formula & symmetry & theory & result \\
\hline
Pa$_{3}$UN$_{7}$ & Cmcm & r²SCAN & mean atoms-in-molecules (AIM) basin volume for Pa 16.3 Å^3; mean atoms-in-molecules (AIM) basin volume for U 15.4 Å^3; mean atoms-in-molecules (AIM) basin volume for N 13.1 Å^3 \\
Li$_{2}$CuF$_{5}$ & C2/c & r²SCAN & mean atoms-in-molecules (AIM) basin volume for Li 3.0 Å^3; mean atoms-in-molecules (AIM) basin volume for Cu 7.0 Å^3; mean atoms-in-molecules (AIM) basin volume for F 13.5 Å^3 \\
Pd$_{3}$Zn$_{4}$ & R-3m & r²SCAN & mean atoms-in-molecules (AIM) basin volume for Pd 17.7 Å^3; mean atoms-in-molecules (AIM) basin volume for Zn 13.2 Å^3 \\
Ba3In6Sn5 & Pmmn & r²SCAN & mean atoms-in-molecules (AIM) basin volume for Ba 30.1 Å^3; mean atoms-in-molecules (AIM) basin volume for In 29.5 Å^3; mean atoms-in-molecules (AIM) basin volume for Sn 35.4 Å^3 \\
HfTiNb & C2/m & r²SCAN & mean atoms-in-molecules (AIM) basin volume for Hf 20.4 Å^3; mean atoms-in-molecules (AIM) basin volume for Ti 15.3 Å^3; mean atoms-in-molecules (AIM) basin volume for Nb 21.9 Å^3 \\
Mg$_{2}$PdSi & P6$_{3}$/mmc & r²SCAN & mean atoms-in-molecules (AIM) basin volume for Mg 6.5 Å^3; mean atoms-in-molecules (AIM) basin volume for Pd 32.2 Å^3; mean atoms-in-molecules (AIM) basin volume for Si 23.2 Å^3 \\
Fe$_{2}$Rh$_{9}$Ir & P4/mmm & r²SCAN & mean atoms-in-molecules (AIM) basin volume for Fe 10.0 Å^3; mean atoms-in-molecules (AIM) basin volume for Rh 14.2 Å^3; mean atoms-in-molecules (AIM) basin volume for Ir 15.1 Å^3 \\
Sr$_{6}$Te$_{3}$SeS$_{2}$ & C2/m & r2SCAN+rVV10 & mean atoms-in-molecules (AIM) basin volume for Sr 19.9 Å^3; mean atoms-in-molecules (AIM) basin volume for Te 50.0 Å^3; mean atoms-in-molecules (AIM) basin volume for Se 42.3 Å^3; mean atoms-in-molecules (AIM) basin volume for S 38.6 Å^3 \\
NbCrGaC & P-6m2 & r²SCAN & mean atoms-in-molecules (AIM) basin volume for Nb 13.7 Å^3; mean atoms-in-molecules (AIM) basin volume for Cr 9.9 Å^3; mean atoms-in-molecules (AIM) basin volume for Ga 18.3 Å^3; mean atoms-in-molecules (AIM) basin volume for C 10.6 Å^3 \\
ZrIrPdIn & F-43m & r²SCAN & mean atoms-in-molecules (AIM) basin volume for Zr 12.8 Å^3; mean atoms-in-molecules (AIM) basin volume for Ir 23.0 Å^3; mean atoms-in-molecules (AIM) basin volume for Pd 18.4 Å^3; mean atoms-in-molecules (AIM) basin volume for In 15.8 Å^3 \\
Th$_{2}$CoSi$_{2}$ & C2/m & r²SCAN & mean atoms-in-molecules (AIM) basin volume for Th 23.6 Å^3; mean atoms-in-molecules (AIM) basin volume for Co 16.7 Å^3; mean atoms-in-molecules (AIM) basin volume for Si 21.1 Å^3 \\
Ag(VO)$_{2}$(PO$_{4}$)$_{2}$ & P2$_{1}$/c & r2SCAN+U & mean atoms-in-molecules (AIM) basin volume for Ag 19.1 Å^3; mean atoms-in-molecules (AIM) basin volume for V 7.0 Å^3; mean atoms-in-molecules (AIM) basin volume for P 2.8 Å^3; mean atoms-in-molecules (AIM) basin volume for O 14.1 Å^3 \\
RbNa3Tl2I6 & C2/m & r2SCAN+rVV10 & mean atoms-in-molecules (AIM) basin volume for Rb 29.0 Å^3; mean atoms-in-molecules (AIM) basin volume for Na 10.5 Å^3; mean atoms-in-molecules (AIM) basin volume for Tl 34.1 Å^3; mean atoms-in-molecules (AIM) basin volume for I 54.9 Å^3 \\
Rb$_{3}$GaSe$_{3}$ & C2/m & r2SCAN+rVV10 & mean atoms-in-molecules (AIM) basin volume for Rb 30.1 Å^3; mean atoms-in-molecules (AIM) basin volume for Ga 14.9 Å^3; mean atoms-in-molecules (AIM) basin volume for Se 44.2 Å^3 \\
Sc$_{6}$BSe$_{5}$ & C2/m & r²SCAN & mean atoms-in-molecules (AIM) basin volume for Sc 11.3 Å^3; mean atoms-in-molecules (AIM) basin volume for B 22.7 Å^3; mean atoms-in-molecules (AIM) basin volume for Se 29.1 Å^3 \\
ScTiSi & P-62m & r²SCAN & mean atoms-in-molecules (AIM) basin volume for Sc 11.9 Å^3; mean atoms-in-molecules (AIM) basin volume for Ti 13.8 Å^3; mean atoms-in-molecules (AIM) basin volume for Si 28.2 Å^3 \\